Simulation summary

We ran rev-vdW-DF2 on the surface reaction CH3CH* + O* ⟶ CH3C* + OH* on the Ir(100) slab (remark: this method missed its lab check; a lower minimum lies just before the saddle) and found that its barrier height from the separately adsorbed reactants is 0.37 eV.